Calculated properties

compound  symmetry  case  functional  density of states within about 0.2 eV of the Fermi level [states/eV per atom]
Ta2Si  I4/mcm  +1.6% uniaxial strain along [100], other dimensions held  OFR2  0.547
ScInCS  P2/m, #10  -  LAK  0.081